DFT results

- La<sub>3</sub>FeAl<sub>2</sub>O<sub>9</sub> (space group P-3m1, #164): CHGNet 0.3.0 (machine-learned potential) lowest zone-center optical phonon frequency (negative if imaginary) -138.2 1/cm